First-principles data

crystal, system, functional, remark, "d_min(B_ads···C_surf), nonbonded [angstrom]", largest Δr(B–Cl) upon adsorption [angstrom]
"BCl3 adsorbed on bare C(100)-(2×1), symmetric-dimer reconstruction", "coverage 0.99 per nm², intact", r2SCAN+rVV10, "a lower magnetic state wasn't used; at best metastable, as a reacted form is lower in r2SCAN+rVV10", 3.25, 0.005